With r2SCAN+rVV10, we obtain for CF3COOH adsorbed on α-quartz SiO2(0001) with 9.7 geminal silanols per nm² (coverage 0.70 per nm², intact) a shortest H···O hydrogen-bond distance in O-H···O, adsorbate as donor of 1.73 angstrom, a largest-magnitude change in C-O bond length on adsorption (signed) of -0.027 angstrom, a largest-magnitude change in O-H bond length on adsorption (signed) of 0.025 angstrom and a largest-magnitude change in C-F bond length on adsorption (signed) of 0.014 angstrom.
With r2SCAN+rVV10, we obtain for HCOOH on Si(100)(2×1) with a single NH₂ and a single H on each dimer, the NH₂ groups aligned on one side of the row (molecular adsorption, coverage 0.85 nm⁻²) (remark: at best metastable, as a reacted form is lower in r2SCAN+rVV10) a length of the shortest O-H···N H-bond, measured from the adsorbate H atom to the acceptor of 1.63 angstrom, a largest-magnitude change in O-H bond length on adsorption (signed) of 0.064 angstrom, a largest-magnitude change in C-O bond length on adsorption (signed) of -0.034 angstrom and a largest-magnitude change in C-H bond length on adsorption (signed) of 0.004 angstrom.